1. Ge3 Lu4 O14 Si1 in R-3m, #166: MACE-MPA-0 (machine-learned potential) bulk modulus B 207 GPa
2. Au1 Ni2 Pb1 in Fm-3m, #225: LDA bulk modulus B 171 GPa